DFT results

RPBE predicts that diffusion of the Sc self-interstitial along the coincidence interface of Al3Sc(111) with Ti-terminated TiN(111) (matched at 1:4 surface cells, rotated by 0°, TiN strained by -3.4% and -3.4%) (remark: the same calculation in r2SCAN missed its lab check; an idealized interface; a path might leave an antisite behind; may depend on the cell's width; the defect's lowest form includes an antisite, and might come apart) has a migration barrier in the easiest direction minus the bulk's of 0.12 eV and a migration barrier in the easiest direction minus the bulk's, plus the segregation energy of -0.36 eV.

DFT (r2SCAN) predicts that diffusion of the Al vacancy along the Σ7 (321)[-111] symmetric tilt grain boundary in CsCl-type RuAl (remark: not checked against measurements; not relaxed in its magnetic state) has a migration barrier in the easiest direction minus the bulk's of 0.02 eV and a migration barrier in the easiest direction minus the bulk's, plus the segregation energy of -1.49 eV.

DFT (PBEsol) predicts that diffusion of the Al self-interstitial along the coincidence interface of RuAl(110) with Ti-terminated TiN(111) (matched at 13:21 surface cells, rotated by 11.3°, TiN strained by 1.7% and -1.2%) (remark: the same calculation in r2SCAN missed its lab check; an idealized interface; the defect's lowest form includes an antisite, and might come apart; may depend on the cell's width; a path might leave an antisite behind) has a migration barrier in the easiest direction minus the bulk's of 0.74 eV and a migration barrier in the easiest direction minus the bulk's, plus the segregation energy of -1.22 eV.

DFT (PBEsol) predicts that diffusion of the Si self-interstitial along the (111) twin boundary in MnP-type NiSi (remark: not checked against measurements; the defect's lowest form includes an antisite, and might come apart) has a migration barrier in the easiest direction minus the bulk's of 0.55 eV and a migration barrier in the easiest direction minus the bulk's, plus the segregation energy of -1.49 eV.